Calculated properties

RPBE run on single N adatom on the Co(0001) surface finished: shortest distance to an Co atom at the most stable adsorption site = 1.77 Å, height h at the preferred adsorption site, above the top atom of the clean surface = 1.02 Å, Bader charge at the lowest-energy site = -0.91 e, magnitude of the adatom's Hirshfeld magnetic moment (spin only) at the lowest-energy site = 0.07 μ_B, energy cost of moving from the fcc to the hcp hollow = -0.206 eV
LAK on r2SCAN geometries run on amorphous indium gallium zinc oxide with an atomic ratio of In:Ga:Zn = 1:3:2, O atom (bonded to 2 Ga and 1 Zn; 3.53 Å from the defect) at interstitial H (charge +1; as a hydroxyl; nearest metals Ga at 2.4 Å, In at 2.7 Å, In at 2.7 Å, Ga at 3.0 Å and Zn at 3.3 Å) (remark: such values missed their lab check; a learned potential made the glass) finished: ¹⁷O quadrupole coupling constant (C_Q) = 5.47 MHz
optB88-vdW//rev-vdW-DF2 run on elementary step CH3CH* → CH3C* + H* at the Co/Si-terminated (110) surface of CoSi2 (remark: the same calculation in rev-vdW-DF2 missed its lab check; a much lower path may exist) finished: activation energy from the adsorbed reactant = 1.30 eV
r2SCAN+rVV10 run on tetragonal (P42/nmc) HfO2 with Pr on 6.25% of the cation sites and compensating vacancies on 1.56% of the O sites, stress-free, one quasi-random Hf30Pr2O63 cell (remark: the tetragonal cell is distorted, and is tetragonal only on average) finished: unit-cell volume per cation site = 33.67 Å3
DFT-LDA run on Ga-substituted anatase TiO2 with 2 Ga on the Ti sublattice and 1 vacancy on the O sublattice per 8 f.u., lowest-energy configuration found, relaxed to zero stress, space group C2/m, parent anatase axes with a ≤ b, single domain at 0 K and constant strain (remark: the same calculation in r2SCAN+rVV10 missed its lab check; the anatase cell is probably only metastable) finished: ⟨ε_s⟩ = 20.9, ε_s along a = 20.6, static relative permittivity along the b axis = 24.7, static dielectric constant along c = 17.5
r2SCAN on r2SCAN+rVV10 geometries run on α-cristobalite SiO2(101) with 4.9 single silanols per nm², Mo atom (in C8H19MoN2O; bonded to 2 N and O, and to O of the surface) of the adsorbed product of the step O-Mo(NtBu)2(NMe2)* + H2O → O-Mo(NtBu)2(OH)* + HNMe2 (earlier: Mo(NtBu)2(NMe2)2 binds at O-H and loses NMe2 as HNMe2), coverage 0.61 per nm² (remark: the product may have lower forms) finished: ground-state q_Bader(Mo) = 2.37 e, Bader charge of Mo with the core hole (hole charge included) = 2.07 e, core-hole-induced increase in the adsorbate's Bader electron count (overestimates CT) = 0.25
HSE06-D3(BJ)//r2SCAN+rVV10 with a CCSD(T) cluster correction run on dimer-reconstructed Si(100)-(2×1) surface with each dimer atom capped by one H, etch step (*Si)2(*SiH)SiF + H2O2(g) → (*Si)2SiF(OH) + *SiH(OH) (H2O2 breaking the Si-Si dimer bond), surface unit cell of 1.18 nm² (remark: not checked against measurements) finished: adsorption energy before reaction (negative if bound) = -0.28 eV
r2SCAN ΔSCF on r2SCAN+rVV10 geometries run on hydroxylated w-ZnO(0001) with a bridging OH coverage of 5.6 nm⁻², surface Zn atom (bonded to 3 O, and to O of the adsorbate; 1.3 Å below the adsorbate-free surface's top heavy atom; Zn-O 1.96 to 1.98 Å, Zn-adsorbate O 2.06 Å) beside intact adsorbed acetic acid, adsorbate coverage of 0.92 per nm² (remark: the slab has an unscreened polarization field; the slab's own field lowers the top's lines by roughly 0.2 eV against the substrate's; at best metastable, as a reacted form is lower; a bond of the surface opens) finished: Zn 2p3/2 binding energy shift relative to the substrate peak = 0.40 eV, ΔBE_initial(Zn 2p3/2) vs. substrate peak = 0.17 eV